First-principles data

Calculations on C incorporated on the N sublattice (CN) (site 8 of 8) in SnGeSiN4 (Pm) (with 6.25% carbon) with HSE06@PBE yield a calculated widest gap near the Fermi level of 2.220 eV, a calculated gap between filled and empty levels of 2.220 eV, a net spin moment of the cell of 1 μB and a largest spin moment on one atom of 0.239 μB.
Calculations on F incorporated on the O sublattice (FO) (site 2 of 2) in barium peroxide (BaO2) (Pnma) (1 of 16 replaced) with GGA-PBE yield a calculated widest gap near the Fermi level of 3.102 eV and a calculated gap between filled and empty levels of 0.000 eV.